Sc$_2$AlGaO$_6$ (R3) was studied in LDA, where its average volume per atom equals 9.9 Å³/atom.

Within HSE06@PBE, the (11$\bar{2}$0) Cs$_2$PdC$_2$ surface (P$\bar{3}$m1) (5.7 Å thin film) is found to have an electron affinity (EA) of 0.68 eV.

Within PBEsol, TiCoGe (P$\bar{6}$2m) is found to have a formation energy per atom of -0.67 eV atom⁻¹.

Within SevenNet-0 (machine-learned potential), L10 NiCu is found to have an average volume per atom of 11.3 Å³/atom.